First-principles data

Within r2SCAN meta-GGA, Ge_Si in Cu2S4SiZn [Pmn21] (site fraction 1/4) is found to have a substitution energy of 0.96 eV.
In substituting for Sb in Sr2PtNSb [P4/mmm] (1 in 6) was studied in HSE06 hybrid DFT, where its substitution energy equals 1.48 eV.
Within r²SCAN+D3(BJ)-ATM, S_O (site 8 of 8) in magnesium zinc tungsten oxide (MgZn3W4O16) [P2] (site fraction 1/32) is found to have a substitution energy of 3.74 eV.
Within DFT-LDA, a Rb-for-K substitution (site 1 of 2) in K2TlAsCl6 [R3, no. 146] (1 in every 6 substituted) (remark: doubtful: it includes the strain energy of another functional's geometry) is found to have a substitution energy of -0.11 eV.
W_Bi in magnesium bismuth oxide (MgBi2O6) [P42/mnm] (site fraction 1/8) was studied in r²SCAN+D3(BJ)-ATM, where its substitution energy equals -5.50 eV.
In_Ga in La-Au-Ga compound La6AuGa [C2/m] (site fraction 1/4) was studied in MS1 (remark: doubtful: it includes the strain energy of another functional's geometry), where its substitution energy equals 0.15 eV.
Within AM05, Ga substituting for Si (site 5 of 5) in HfCo2NiSi5 [P3m1] (1 in 20) (remark: doubtful: it includes the strain energy of another functional's geometry) is found to have a substitution energy of 0.37 eV.
Cd_Zn in Cu-Zn compound Cu3Zn [I4/mmm] (site fraction 1/9) was studied in r²SCAN-L (remark: doubtful: it includes the strain energy of another functional's geometry), where its substitution energy equals 0.68 eV.